r2SCAN+SOC gives a (010) slab of ordered Zr0.5Ti1.5N [Amm2] (6.9 Å thin film) a work function of 3.60 eV. r2SCAN+SOC predicts that a (100) slab of Y-Ti-Ir compound YTi2Ir2 [I4/mmm] (6.3 Å thin film) has a work function of 3.92 eV. LDA predicts that the (100) surface of LaRuGe [P4/nmm] (12.9 Å film) has a work function of 3.42 eV. r²SCAN gives a (010) slab of Fe-Co-Pd compound FeCo3Pd3 [Imm2] (3.5 Å thin film) a work function of 4.49 eV. GGA-PBEsol gives a (110) film of Fe4CoAl (about 8 Å thick, with Ga for the outermost Al) a work function of 4.86 eV. GGA-PBEsol predicts that the (110) surface of Zr4WZn3 [P4/mmm] (11.8 Å film) has a work function of 4.25 eV. r²SCAN gives a (100) slab of Ir-Pt compound IrPt3 [P4/nmm] (5.5 Å thin film) a work function of 5.61 eV. HSE predicts that a (11-20) slab of niobium platinum germanide (NbPtGe) [P-6m2] (10.8 Å thin film) has a work function of 4.62 eV. optPBE-vdW predicts that a (11-20) slab of YScAsTe [R3m] (8.0 Å thin film) has a work function of 3.75 eV. HSE predicts that a (100) slab of ZrCoBC [P4/nmm] (5.0 Å thin film) has a work function of 4.29 eV. rVV10 predicts that a (001) slab of B1 UAs (8.5 Å thin film) has a work function of 3.74 eV. mTASK gives the (010) surface of CaNbBi2O8 [Cmmm] (10.7 Å film) a work function of 5.51 eV.